DFT results

[r2SCAN meta-GGA] La₂WO₆ [P2₁2₁2₁, orthorhombic]: conduction-band effective mass along a = 4.2 m_e, m_e*[010] = 20 m_e, electron effective mass along c = 28 m_e
[r2SCAN+rVV10] (H₃O)(HF)₃F [P1̄, triclinic]: m_e* at 4° from [101̄] = 0.55 m_e, m_e* at 12° from [111] = 0.59 m_e, m_e* at 6° from [11̄1] = 0.62 m_e
[r2SCAN meta-GGA] Ba3MgH8 [P63mc]: electron eff. mass (ab plane) = 0.61 m_e, electron effective mass along c = 0.76 m_e
[r2SCAN meta-GGA] SrLa2SnO6 [R3]: electron eff. mass (ab plane) = 0.66 m_e, electron effective mass along c = 0.49 m_e
[r2SCAN+U] NiMn₃Sn₂(PO₄)₆ [P1, triclinic]: m_e* at 8° from [011̄] = 13 m_e, electron effective mass along a direction 8° from [100] = 16 m_e
[r2SCAN meta-GGA] Rb2W3O9(TeO3) [P31c]: electron eff. mass (ab plane) = 2.5 m_e
[r2SCAN meta-GGA] 15R-ZnS [R3m]: electron eff. mass (ab plane) = 0.21 m_e, electron effective mass along c = 0.20 m_e; vs measured: ZnS (wurtzite, P63mc): electron mass 0.28 m_e (in the basal plane), electron mass 0.28 m_e (along c)
[r2SCAN+rVV10] SbAsSe₃ [P2₁/m, monoclinic]: electron effective mass along a direction 18° from [100] = 0.17 m_e, m_e*[010] = 0.43 m_e, effective mass of electrons at an angle of 18° to the normal of the ab plane = 0.62 m_e